FeCoPd4Mn10 (C2/m) by PET-OMat-S (machine-learned potential) => lowest q = 0 optical phonon frequency ν_opt (minus sign if imaginary) 73.10 1/cm
MgSbF5 (Immm) by GGA-PBEsol (remark: doubtful) => calculated Eg^dir 3.050 eV
InSiGe2C3N (Pm), on the lattice of GaSiGe2C3N by HSE => calculated energy band gap 3.1 eV
Rb2MgMnF6 (P4/mmm), +1.5% biaxial strain in the (001) plane by MACE-MPA-0 (machine-learned potential) (remark: not the ground state) => average volume per atom 16 Å³ per atom
InBAs2 (P3m1) by SOGGA11 => average DOS within approximately ±0.2 eV of the Fermi level 0.298 states/eV per atom
MgCu5S5Se (P3m1), (0001) plane strained biaxially by +1.5% by MS-PBEl => average DOS within approximately ±0.4 eV of the Fermi level 0.703 states/eV per atom, strain energy 2.102 meV per atom, mean in-plane stress σ∥ (positive = tensile) 1.751 GPa
Sr2IrInO6 (C2/m), (001) plane strained biaxially by +0.75% by r²SCAN => unit-cell parameter a 9.921 angstrom, unit-cell parameter b 5.710 angstrom, cell length c 5.777 angstrom, calculated density 7.219 g/cm³, ⟨dNN⟩ 2.097 angstrom, minimum first-shell coordination distance d_min of In 2.141 angstrom
Fe5Al4Si (P4/mmm) by PET-OMat-S (machine-learned potential) => average volume per atom 12 Å³ per atom
TaRu2In (Fm-3m), strained +2.25% in shear between [110] and [001] by HSE => strain energy 3.636 meV per atom, σ_shear 3.283 GPa
CoNiCuAl2 (P3m1), at p = 9 GPa by PET-OMat-S (machine-learned potential) => average volume per atom 13 Å³ per atom
Hf3VCo4 (P4/mmm), +1% biaxial strain in the (001) plane by HISS => calculated energy band gap 0.0 eV
LaFeAl4 (Pmma) by PET-OMat-S (machine-learned potential) (remark: without LO-TO splitting) => highest phonon wavenumber at q = 0 (without LO–TO splitting) 432 1/cm
FeCo6Ni2 (Immm) by MACE-MPA-0 (machine-learned potential) => ΔHf 0.0 eV atom⁻¹
ordered MgHf0.5Zr0.5N2 (P2/m), (001) plane strained biaxially by +1% by HSE => unit-cell parameter a 5.490 angstrom, unit-cell parameter b 3.225 angstrom, cell length c 5.521 angstrom, calculated density 6.772 g/cm³, ⟨dNN⟩ 2.231 angstrom, minimum first-shell coordination distance d_min of Zr 2.216 angstrom
BaPdGa (P21/c), on the lattice of CaPdGa by r²SCAN => average DOS within approximately ±0.4 eV of the Fermi level 0.503 states/eV per atom
TaWCo4 (P-3m1) by HSE => average DOS within approximately ±0.4 eV of the Fermi level 0.764 states/eV per atom